Calculated properties

crystal & space group & system & lab value & theory & remark & E_vac − E_CBM [eV] \\
\hline
wurtzite ZnO & - & (10-10) face, 8.4 Å film & electron affinity = 4.6 eV (single crystal, (10-10) face, sputtered and annealed, extrapolated to time zero after annealing, ARUPS) & PBEsol & - & 4.87 \\
Pt4SSe7 & - & sheet & - & HSE06 & doubtful & 4.11 \\
ZnBe3S2Te2 & R3m & (11-20) face, 9.6 Å film & - & vdW-DF-cx & - & 3.67 \\
CaFCl & P6_3/mmc & (11-20) face, 9.8 Å film & - & r2SCAN & - & 1.04 \\